zincblende InP, indium on the phosphorus site, charge 0, spin 1, about C3v symmetry, nucleus: In with 3 P at 2.53 to 2.56 Å and 1 In at 2.79 Å, 2.79 Å from the atom with the most spin, mean of 3 alike / PBEsol on HSE06 geometries / net spin on the atom (in its Voronoi cell) 0.173 electrons